First-principles data

At the optB88-vdW//r²SCAN+rVV10 level, the reaction Ru(EtCp)2 → C14H17Ru* + H* (by C-H scission; Ru(EtCp)2 = bis(ethylcyclopentadienyl)ruthenium) at a full inhibitor layer of iodoethane (bound by EtI → C2H4* + I* + ½ H2; 2.5 per nm²), less one molecule per cell, on bare Ru(0001) (1.57 nm² cell) (remark: not checked against measurements) shows a transition-state energy (relative to the separated reactants) of -0.83 eV, an activation barrier (from the adsorbed state) of 0.28 eV, a shift of the transition-state energy by the inhibitor (inhibited less uninhibited surface, each at its best site) of 0.85 eV and a reaction energy (from the separated reactants to the adsorbed products) of -1.58 eV.